DFT results

## Ga₃YN₄ (Pmm2), at the lattice parameters of InGa₃N₄
r2SCAN meta-GGA results
mean distance to the closest neighbouring atom: 1.962 Å
average Y-site bond length (4 nearest neighbors): 2.188 Å

## YNi3Al2 (Cmmm), on the lattice of YNi3Ga2
r2SCAN meta-GGA results
mean distance to the closest neighbouring atom: 2.531 Å
average Al-site bond length (8 nearest neighbors): 2.497 Å